Simulation summary

Bi5Ir6S2 in R-3m by r2SCAN meta-GGA => G 24 GPa, modulus of elasticity in tension 65 GPa
InAsS in Pnma by r²SCAN+rVV10 => G 20 GPa, modulus of elasticity in tension 50 GPa